Interstitial carbon at an a-type threading edge dislocation (TED) in aluminum nitride (AlN) (P6₃mc) (Burgers vector 1/3⟨11-20⟩, line along [0001], glide plane (1-100), core structure: 4 ring, one defect per 10.0 Å of line) was studied in DFT-r2SCAN, where its shortest bond length of C at the dislocation core in the 0 charge state equals 1.52 angstrom, its q_Löwdin(C) at the dislocation core, defect charge q = 0 equals -0.22 e, its separation between the most favourable binding site and the centre of the dislocation core in charge state 0 equals 1.2 angstrom and its excess Voronoi volume, in the undecorated dislocation core, of the lowest-energy site for defect charge 0 equals 7.0 %.
C on P's site at the Ga core of the 30° Shockley partial in GaP (F-43m) (Burgers vector 1/6⟨112⟩, line along ⟨110⟩, glide plane (111), core structure: glide set, with its core atoms paired along the line, one defect per 15.4 Å of line) was studied in DFT-r2SCAN, where its nearest-neighbour distance of C in the bulk, charge state -1 equals 2.03 angstrom and its Löwdin atomic charge on C in the bulk (q = -1) equals -0.76 e.